Simulation summary

AlLuO3 [R3c] (+1.6% biaxial strain in the (0001) plane, other dimensions held) was studied in DFT (PBEsol) (remark: without LO-TO splitting), where its top optical phonon equals 706 cm⁻¹.

MnTe [P63/mmc] (+1.5% biaxial strain in the (11-20) plane) was studied in MACE-MPA-0 (machine-learned potential), where its energy relative to the unstrained cell equals 1.668 meV/atom and its mean in-plane stress, positive in tension equals 0.746 GPa.

AlNaCs2Cl6 [Fm-3m] was studied in DFT (PBEsol), where its Poisson's ratio (Hill average) equals 0.255, its longitudinal speed of sound in a polycrystal equals 3.580 km/s, its transverse speed of sound in a polycrystal equals 2.052 km/s and its elastic Debye temperature equals 227.6 K.

Within DFT (PBE), SrAl2ZrO6 [P4/mmm] is found to have a volume of 10 Å³ per atom.